DFT results

A neutral vacancy on the selenium sublattice (site 3 of 3) in ordered Sb$_{2}$Te$_{1.5}$Se$_{1.5}$ (space group P1) (30-atom supercell, referenced to the pure elements) was studied in r²SCAN (remark: doubtful: it includes the strain energy of another functional's geometry), where its formation energy equals 1.7 eV.
layered perovskite Sr$_{2}$VO$_{4}$(001) (6.3 Å slab) was studied in r²SCAN, where its magnetization M equals 0.1 Bohr magnetons per atom.
Within GGA-PBE, ordered AlP$_{0.25}$As$_{0.75}$ (space group Cm) is found to have a formation enthalpy of -0.5 eV per atom.
Y$_{2}$ScAlO$_{6}$ (space group R3) was studied in B3LYP, where its calculated bandgap equals 6.7 eV.
ordered CdSe$_{0.75}$S$_{0.25}$ (space group P$\bar{4}$3m) was studied in PET-OMat-S+D3(BJ) (machine-learned potential), where its mean atomic volume equals 28 Å^3/atom.
TiHfCN(110) (space group P4/mmm) (6.8 Å slab) was studied in GGA-PBE, where its electronic density of states near the Fermi level (within about 0.2 eV) equals 0.294 states/eV per atom.
Within PET-MAD-S 1.6 (machine-learned potential), ordered Al$_{0.5}$Ga$_{0.5}$Sb (space group P$\bar{4}$m2) is found to have a mean atomic volume of 29 Å^3/atom.
A (100) film of HfO$_{2}$ (~9 Å thick, outermost Hf replaced by Ti) was studied in HSE, where its calculated minimum direct band gap equals 3.134 eV.
Be2Ge2AsP3 (space group Pm) was studied in optB88-vdW (remark: doubtful: it includes the strain energy of another functional's geometry), where its energy of mixing ΔE$_{mix}$ (reference states: BeGeAs$_{2}$ and BeGeP$_{2}$, both in space group R3m) equals 1.929 meV per atom.
ordered Sn$_{0.25}$Ge$_{0.75}$Se$_{0.5}$Te$_{0.5}$ (space group Pm) was studied in GGA-PBEsol, where its calculated largest gap near E$_{F}$ equals 0.281 eV and its calculated E$_{gap}$ (HOMO-LUMO) equals 0.281 eV.
Within GGA-PBEsol, hafnium replacing titanium in Ti$_{2}$AuCuSi$_{4}$ (space group P$\bar{4}$m2) (on 1 of 8 sublattice sites) is found to have an energy of substitution of 0.0 eV.
Within PET-OMat-S (machine-learned potential), mercury replacing aluminum (next to 3 Al and 3 Mg) in BaMg$_{2}$Al$_{2}$ (space group Cm) (on 1 of 12 sublattice sites) is found to have an energy of substitution of -0.4 eV.
Within GGA-PBEsol, In$_{2}$GaN$_{3}$(100) (space group Cmc2$_{1}$) (10.4 Å slab) (remark: doubtful: it includes the strain energy of another functional's geometry) is found to have a specific surface energy of 1.5 J/m2.
Lead replacing hafnium in HfZrTiN$_{3}$ (space group P3m1) (on 1 of 4 sublattice sites) was studied in PET-MAD-S 1.6 (machine-learned potential), where its energy of substitution equals 6.9 eV.
Within AM05, InSn (space group C2/m) is found to have an electronic density of states near the Fermi level (within about 0.2 eV) of 0.455 states/eV per atom and an avg. Fermi velocity v$_{F}$ of 10.22 10⁵ m/s.
ordered Ga$_{0.5}$Al$_{0.5}$N(11$\bar{2}$0) (space group R3m) (4.7 Å slab) was studied in HSE06@PBE, where its calculated bandgap equals 2.5 eV.
Within GGA-PBE, rhombohedral GeTe(11$\bar{2}$0) (4.2 Å slab) is found to have a nearest-neighbor distance averaged over all atoms of 2.803 angstrom, a z$_{max}$ − z$_{min}$ of the slab's atomic positions of 2.203 angstrom and a shortest interatomic contact of 2.803 angstrom.
Within optB86b-vdW, the (001) surface of PdSe2 (space group Pa-3) (9.4 Å film) is found to have a calculated bandgap of 0.0 eV. In the lab, bulk PdSe2 (Pbca) shows a band gap of 0.4 eV (thermal gap).
Within SevenNet-l3i5 (machine-learned potential), LiAu3 (space group Pm-3m) is found to have a formation enthalpy of -0.4 eV per atom.
Within WC, BaH$_{2}$(100) (space group Pnma) (13.3 Å slab) is found to have a valence band maximum below the vacuum level of 4.7 eV.
Within PET-OMat-S (machine-learned potential), Ag2CuAl (space group Cm) is found to have a lowest zone-centre optic mode frequency (negative when imaginary) of 65.56 cm-1.
rutile-type SiO$_{2}$(100) (8.4 Å slab) was studied in HSE06@PBE, where its EA equals 3.3 eV. As measured, SiO2 (amorphous) has an electron affinity of 0.9 eV (300 K, approximate).
In2GaAlN4 (space group Cm) was studied in GGA-PBEsol, where its cell length a equals 12.37 angstrom, its b lattice parameter equals 3.331 angstrom, its c equals 5.768 angstrom, its ρ$_{calc}$ equals 6.038 g/cm^3, its nearest-neighbor distance averaged over all atoms equals 1.965 angstrom and its β (conventional cell) equals 117.8 degrees.
A sheet of W$_{3}$SeS$_{5}$ was studied in SevenNet-0 (machine-learned potential) (remark: doubtful: the cell and its end members may not have kept one structure), where its ΔE$_{mix}$ vs. isostructural 2D WS$_{2}$ and 2D WSe$_{2}$ equals -0.351 meV per atom.
A sheet of GeSb$_{2}$Te$_{4}$ (space group R3m) (1 layer thick) was studied in DFT-LDA (remark: doubtful), where its EA equals 4.9 eV.
SnSi$_{2}$CGe$_{2}$(100) (space group Imm2) (3.6 Å slab) was studied in GGA-PBEsol, where its calculated bandgap equals 0.8 eV.
HfSSe (space group P$\bar{6}$m2) was studied in PBE+D3(BJ), where its cell length a equals 3.569 angstrom and its c equals 12.33 angstrom.
Within PBE+D3(BJ), a sheet of BiSbSe$_{2}$Te (space group R$\bar{3}$m) (1 layer thick) is found to have a valence band maximum below the vacuum level of 5.6 eV.
Within GGA-PBE, carbon replacing nitrogen in willemite-II Si$_{3}$N$_{4}$ (on 1 of 16 sublattice sites) is found to have a total spin magnetic moment of the cell of 1 μ_B and a maximum spin magnetic moment on a single atom of 0.345 μ_B.
HgMg$_{2}$SeTe$_{2}$(100) (space group Imm2) (4.5 Å slab) was studied in GGA-PBE, where its EA equals 3.6 eV.
Al$_{2}$InB$_{3}$N$_{6}$ (space group P31m) was studied in DFT-LDA, where its direction-averaged hole mass m$_{h}$ (harmonic mean) equals 0.912 mₑ and its highest Γ-point phonon frequency of the simulation cell equals 1058 cm-1.
Lu$_{2}$VAsO$_{8}$ (space group I$\bar{4}$m2) was studied in GGA-PBEsol, where its bulk modulus B equals 146 GPa.